{"formula": "Li₂BaMg₂Ge₂", "sg": "R-3m, #166", "case": "n-type conduction", "xc": "HSE06+SOC", "Seebeck coefficient at 900 K (doping 1e+18 per cm³) [μV/K]": -47, "Seebeck coefficient at 900 K (doping 1e+19 per cm³) [μV/K]": -52, "Seebeck coefficient at 900 K (doping 1e+20 per cm³) [μV/K]": -96, "Seebeck coefficient at 900 K (doping 1e+21 per cm³) [μV/K]": -80}
{"formula": "NH₄AgMoS₄", "sg": "I-4, #82", "case": "n-type conduction", "xc": "HSE06+SOC", "Seebeck coefficient at 900 K (doping 1e+18 per cm³) [μV/K]": -766, "Seebeck coefficient at 900 K (doping 1e+19 per cm³) [μV/K]": -568, "Seebeck coefficient at 900 K (doping 1e+20 per cm³) [μV/K]": -371, "Seebeck coefficient at 900 K (doping 1e+21 per cm³) [μV/K]": -188}
{"formula": "CaZnOSe", "sg": "P6₃mc, #186", "case": "holes in the valence band", "xc": "r2SCAN+SOC", "Seebeck coefficient at 900 K (doping 1e+18 per cm³) [μV/K]": 648, "Seebeck coefficient at 900 K (doping 1e+19 per cm³) [μV/K]": 452, "Seebeck coefficient at 900 K (doping 1e+20 per cm³) [μV/K]": 265, "Seebeck coefficient at 900 K (doping 1e+21 per cm³) [μV/K]": 120}
{"formula": "C5H6BiCl4N", "sg": "Cc", "case": "holes", "xc": "r2SCAN+SOC", "Seebeck coefficient at 900 K (doping 1e+18 per cm³) [μV/K]": 732, "Seebeck coefficient at 900 K (doping 1e+19 per cm³) [μV/K]": 534, "Seebeck coefficient at 900 K (doping 1e+20 per cm³) [μV/K]": 336, "Seebeck coefficient at 900 K (doping 1e+21 per cm³) [μV/K]": 141}